PET-MAD-S 1.6 (machine-learned potential) gives cubic AuCu4Sn (F-43m) a formation energy of 0.04 eV per atom.
r²SCAN gives tetragonal SrMgCdN2 (I4mm) a formation energy of -0.26 eV per atom.
optB88-vdW gives hexagonal HfTe (P6_3mc) a formation energy of -0.26 eV per atom.
PBEsol predicts that orthorhombic SrPbHf2S5O (Imm2) has a formation energy of -1.69 eV per atom.
PBEsol gives B-Ta2O5 a formation energy of -2.89 eV per atom. Measurements on Ta2O5 (β, orthorhombic) find a formation enthalpy of -2047.3 kJ/mol.
BEEF-vdW predicts that tetragonal Rh2InSn (P4/mmm) has a formation energy of -0.37 eV per atom.
SG4 predicts that monoclinic TaRh (P2_1/m) has a formation energy of -0.46 eV per atom.
HSE06 predicts that cubic TiOs2Sn (Fm-3m) has a formation energy of -0.46 eV per atom.
r²SCAN predicts that tetragonal BaNi2Si2O7 (I4/mmm) (remark: not the ground state) has a formation energy of -2.14 eV per atom.
r2SCAN+D3(BJ) gives tetragonal LiRb2N (P-4m2) a formation energy of 0.49 eV per atom.
vdW-DF-cx gives monoclinic Cu2AgAl3O6 (C2/m) (remark: doubtful: it includes the strain energy of another functional's geometry) a formation energy of -2.13 eV per atom.
r²SCAN gives monoclinic KNaYScSe4 (P2/m) a formation energy of -1.92 eV per atom.
r²SCAN gives tetragonal BeMgGe2As4 (I-42m) a formation energy of -0.26 eV per atom.
HSE06 gives tetragonal CaRuSi2 (P4/mmm) a formation energy of -0.44 eV per atom.
SCAN+rVV10 gives KRbRuSe2Cl4 (I-4m2) a formation energy of -1.07 eV per atom.
PET-OMat-S (machine-learned potential) predicts that orthorhombic Ga5AlP4As2 (Pmm2) has a formation energy of -0.42 eV per atom.
HSE06 predicts that V6PtNi (Pm-3) has a formation energy of -0.32 eV per atom.
LDA predicts that ZrHfIr6 (P4/mmm) (remark: doubtful: it includes the strain energy of another functional's geometry) has a formation energy of -0.75 eV per atom.
HSE06 predicts that CaMg3AsSe2Cl (Immm) has a formation energy of -1.42 eV per atom.
optPBE-vdW gives monoclinic In2AlAs3 (Cm) a formation energy of -0.06 eV per atom.
PET-MAD-S 1.6 (machine-learned potential) predicts that orthorhombic HfGaAl (Pmma) has a formation energy of -0.41 eV per atom.
r2SCAN+SOC gives orthorhombic Nb3Ru6InGa2 (Immm) a formation energy of -0.51 eV per atom.
HSE06 predicts that rhombohedral In3GaSb4 (R-3m) has a formation energy of 0.02 eV per atom.
HSE06+D3(BJ) predicts that rhombohedral InSiTe3 (R-3) has a formation energy of -0.28 eV per atom.